Rb4LiCl5 (space group P2/m) was studied in r2SCAN+rVV10, where its theoretical Eg^dir equals 5.48 eV. Mo8P5 (space group Pm) was studied in DFT (r2SCAN), where its formation energy equals -0.5 eV atom⁻¹. Within DFT (r2SCAN), Li7TlSn (space group Imma) is found to have a V/N of 18 A^3/atom. rubidium calcium fluoride (space group Pm-3m) was studied in hybrid DFT (HSE06), where its net magnetization equals 0.0 μ_B/atom. calcium metaborate (space group C2/c) was studied in hybrid DFT (HSE06), where its theoretical band gap equals 7.3 eV. ScAlSi2O7 (space group C2) was studied in DFT (r2SCAN), where its optical dielectric constant calculated with r2SCAN equals 3.18. Within hybrid DFT (HSE06), EuGa2H8 (space group I-4) is found to have a V/N of 13 A^3/atom. ordered Ba0.5Sr0.5Cl2 (space group P-6) was studied in r2SCAN+rVV10, where its net magnetization equals 0.0 μ_B/atom. Within DFT (r2SCAN), Na2CdSiO4 (space group I-42m) is found to have a crystal density of 3.85 g/cm^3, a formation energy with respect to competing phases of 46 meV atom⁻¹ and a cohesive energy of 4.59 eV atom⁻¹. Within DFT (r2SCAN), SrBCBr (space group Cmce) is found to have a theoretical Eg^dir of 1.05 eV. K2Pt5Br12 (space group P-1) was studied in r2SCAN+rVV10, where its theoretical band gap equals 1.2 eV. Nb5TcSi2 (space group I4/mcm) was studied in DFT (r2SCAN), where its crystal density equals 7.72 g/cm^3, its formation energy with respect to competing phases equals 203 meV atom⁻¹, its cohesive energy equals 6.36 eV atom⁻¹ and its DOS at the Fermi level equals 0.64 per eV per atom. KLaCrRuO6 (space group F-43m) was studied in DFT (r2SCAN), where its crystal density equals 6.09 g/cm^3, its formation energy with respect to competing phases equals 56 meV atom⁻¹ and its cohesive energy equals 5.44 eV atom⁻¹. Within r2SCAN+D4, SbPO3F4 (space group P3m1) is found to have a crystal density of 3.81 g/cm^3 and a formation energy with respect to competing phases of 37 meV atom⁻¹. GdCoGa5 (space group P4/mmm) was studied in DFT (r2SCAN), where its crystal density equals 7.84 g/cm^3, its formation energy with respect to competing phases equals -11 meV atom⁻¹, its cohesive energy equals 3.71 eV atom⁻¹ and its DOS at the Fermi level equals 0.27 per eV per atom. Within r2SCANh, NaCoRuCl6 (space group P312) is found to have a band gap calculated with the r2SCANh hybrid functional of 1.63 eV and a minimum direct gap minus fundamental gap from r2SCANh of 0.01 eV.